Computed values

Formula & Symmetry & Case & Theory & Density of electronic states g(E) within roughly 0.4 eV on either side of the Fermi level [states/eV per atom] & Strain-induced change in total energy [meV per atom] \\
\hline
Cu3Se2Te & P3m1, #156 & under biaxial strain of +2% in the (0001) plane & DFT-PBEsol & 0.351 & 5.499 \\